Computed values

We ran r2SCAN+rVV10 on C10H10N6O (No. 15) and found that its hole mass (at 5° from c) is 2.8 m_e, its hole mass (at 5° from the normal to the bc plane) is 3.2 m_e and its hole mass (along b) is 7.5 m_e.